{"compound": "amorphous In-Ga oxide (In:Ga = 2:1)", "system": "O atom (neighbours Ga at 1.98 Å (which has 5 O), In at 2.08 Å (5 O), In at 2.16 Å (6 O)), defect-free, quenched sample 4, 1 eV broadening, energy scale calibrated to ZnO's measured peak", "method": "LAK with a full core hole on r2SCAN geometries", "remark": "such values missed their lab check; a learned potential made the glass", "photon energy at which the O K-edge absorption cross section first reaches 0.25 Mb [eV]": 531.70, "O K-edge XAS intensity-weighted average energy (IWAE, 528–548 eV) [eV]": 538.41, "energy of the 1st of 2 peaks in the oxygen K-edge X-ray absorption spectrum [eV]": 534.2, "energy position of oxygen K-edge XANES peak 2 of 2 [eV]": 539.2}
{"compound": "[Pb(C2H7NO)2(H2O)]²⁺ complex in water", "system": "roughly square pyramidal, singlet, ligand bound by 2 alcohol OH and 2 amine N, protonated at coordinated alcohol O ×2; ligand, in any protonation state: ethanolamine", "method": "B3LYP-D4/C-PCM with no outer waters", "shortest Pb–N(amine) bond length [angstrom]": 2.476, "longest Pb–N_am bond length [angstrom]": 2.526, "shortest bond length from Pb to the ligand's alcohol OH [Å]": 2.591, "longest bond length from Pb to the ligand's alcohol OH [Å]": 2.650, "Pb–O_w bond distance [angstrom]": 2.787}
{"compound": "amorphous In-Zn oxide (In:Zn = 2:1)", "system": "O atom (bonded to 3 In; 3.18 Å from the defect) at interstitial H (charge +1; as a hydroxyl; nearest metals Zn at 2.3 Å, In at 2.6 Å, In at 2.7 Å, In at 2.7 Å and In at 2.8 Å)", "method": "r²SCAN", "remark": "not checked against measurements; a learned potential made the glass; the structure isn't a minimum in HSE06; without the cell's charged background, about 0.2 eV higher per unit of positive charge; with the core hole its sign may differ", "initial-state O 1s binding energy relative to the average for oxygen in the defect-free film [eV]": 0.22, "initial-state O 1s core-level binding energy shift relative to the same atom in the defect-free structure [eV]": 0.01}
{"compound": "excess Ni atom in non-crystalline MgAl2O4", "system": "charge +1, mean over cells", "method": "HSE06 on r2SCAN geometries", "remark": "not checked against measurements; a learned potential made the glass", "E_m for migration 10 Å away from the lowest-energy site [eV]": 1.67}
{"compound": "tungsten disulphide", "system": "S recoil, 2H polytype, bonded to 3 W, 150-atom cell at 0 K, at r2SCAN+rVV10's lattice, kicked about 3° off [10-10], 65° from pointing at a bonded neighbour, on a line that passes 1.4 Å from the W atom 3.7 Å ahead, one trajectory after a recoil of 24.8 eV", "method": "HSE06 on r2SCAN geometries", "remark": "not checked against measurements", "stored defect energy after relaxation [eV]": 6.62}
{"compound": "adsorbed cyclo[CH(SiI)CHCHCHCH] → adsorbed cyclopentadienyl + adsorbed SiI on TiSi2(131) in the C54 structure, Si/Ti-terminated, axes a < b < c", "method": "r2SCAN+rVV10//rev-vdW-DF2", "remark": "not checked against measurements", "energy of reaction with all species adsorbed separately [eV]": -1.40}
{"compound": "SiGe (space group F-43m) doped with Cd to 1.5×10²¹ cm⁻³ (6.25% substitution of Ge)", "system": "ordered alloy, periodic array of neutral dopants, at the undoped r2SCAN lattice, no spin-orbit coupling", "method": "HSE06 on r2SCAN geometries", "remark": "this method missed its lab check", "computed E_g(doped) − E_g(undoped), taken between host-like band edges [eV]": -0.396}
{"compound": "Rh2Si", "space_group": "Pnma, no. 62", "system": "C-vacancy pair (C(i)–Vac(Rh)), vacancy on the 4c Rh site whose nearest neighbor is Si at 2.39 Å", "method": "PBEsol", "remark": "not checked against measurements", "ΔE_f relative to the most stable C site (Rh-rich limit set by E_f = 0 for a native defect) [eV]": 3.32, "ΔE_f relative to the most stable C site (Si-rich limit set by E_f = 0 for a native defect) [eV]": 0.30, "defect formation energy relative to the lowest-energy C site, with chemical potentials halfway between their extremes [eV]": 1.25}
{"compound": "V_Si near the Al2O3/4H-SiC(0001) interface", "system": "4.0 Å into the 4H-SiC from interface 2, the C face, (000-1), of 4H-SiC against Al2O3, at a site bonded to 4 C", "method": "HSE06", "remark": "one site in one model; one charge is only metastable; the defect moves or rebonds away from this site; includes a wider rearrangement of the stack; involves a charge that breaks a bond of the interface's own; not converged with the cell's size; a broken-symmetry spin state; this method missed its lab check; includes rebonding", "vertical transition level for charge -1 to -2 above the VBM of 4H-SiC [eV]": 1.87, "lattice relaxation energy following the vertical -1 → -2 transition [eV]": 2.11, "vertical transition level for charge -2 to -1 above the VBM of 4H-SiC [eV]": 1.36, "mass-weighted distortion ΔQ (-1/-2) [amu^½ Å]": 18.6}
{"compound": "zinc blende GaN with Sr on 12.5% of the cation sites and Hf on 12.5% of the cation sites", "system": "stress-free, one quasi-random Ga36Sr6Hf6N48 cell", "method": "PBEsol", "remark": "not checked against measurements; sensitive to the k-mesh or electronic state", "energy relative to the wurtzite phase [meV per formula unit]": 36.0}
{"compound": "O vacancy holding one H in amorphous In-Mg oxide (In:Mg = 5:1)", "system": "6 sampled sites that can trap electrons, Fermi level at the conduction band minimum", "method": "DD-PBE0", "remark": "a learned potential made the glass; not checked against measurements", "fraction of sites with thermodynamically stable charge state +1 [%]": 100}
{"compound": "(2×2) adatom and rest-atom reconstruction of bare Si(111)", "system": "Cl atom (in BCl2; bonded to B; one of 2 alike) of reacted BCl3 (split into BCl2 (on Si) and Cl (on Si)), coverage 0.65 per nm²", "method": "PBEsol ΔSCF on r2SCAN+rVV10 geometries", "remark": "not checked against measurements; the real surface's full reconstruction is left out; other products may be lower; less sure, as electrons probably drifted into a level that the hole pulls down", "Cl 2p3/2 core-electron binding energy shift (ΔCEBE) relative to Cl bound to B in an isolated BCl3 molecule [eV]": -2.28}
{"compound": "saturated GaN(10-10) with one Ga–NH2 bond per topmost Ga and one N–H bond per topmost N", "system": "band of the symmetric N-H stretch of weakly hydrogen-bonded NH2 bonded to Ga (4 modes per cell) at the reacting site before the step N-H* + HfCl4 → N-HfCl3* + HCl, 1.0 nm² cell", "method": "rev-vdW-DF2", "remark": "not checked against measurements", "IR intensity per cell with the field normal to the surface [km/mol]": 0.1}
{"compound": "amorphous SiO2 with 4.1 OH per nm²", "system": "reaction O-H* + O-SnMe(NMe2)2* → (O)2SnMe(NMe2)* + HNMe2 (later ligand exchange; following O-H* + SnMe(NMe2)3 → O-SnMe(NMe2)2* + HNMe2; the grafted Sn is bonded to one O of the surface), 1.45 nm² cell", "method": "r2SCAN+rVV10", "remark": "one patch of a glass that a learned potential made; charges from the smooth valence density", "q_Bader(reacting O) at the TS [e]": -1.49, "q_Bader(reacting H) at the TS [e]": 0.58, "q_Bader(reacting Sn) at the TS [e]": 2.02, "q_Bader(reacting N) at the TS [e]": -1.24}
{"compound": "polar Pca2_1 Hf0.5Zr0.5O2(111) slab between the (0001) faces of two ruthenium electrodes shorted together", "system": "6 cation planes thick, ordered alloy, hcp Ru strained to fit the film, abrupt single-domain model, polarization counted from cubic fluorite, with V in place of all the outermost cations and 1/2 O added for each outermost cation at its top interface", "method": "PBEsol on r2SCAN+rVV10 geometries", "remark": "not checked against measurements", "energy difference between the two polarisation directions (upward minus downward) [J/m²]": -0.47}
{"compound": "β-gallia", "system": "Ga-site Pd (Pd(Ga)), charge -1, spin 1, on the Ga site with 6 O at a mean 2.00 Å, about Cs symmetry, nucleus: O with 3 Ga at 1.84 to 2.03 Å and 1 Pd at 2.17 Å, 2.17 Å from the atom with the most spin, mean of 3 alike", "method": "r2SCAN on HSE06 geometries", "electric quadrupole interaction constant eQV_zz/h of O-17 [MHz]": -2.75, "spin density integrated over the atom's Voronoi cell [electrons]": 0.089}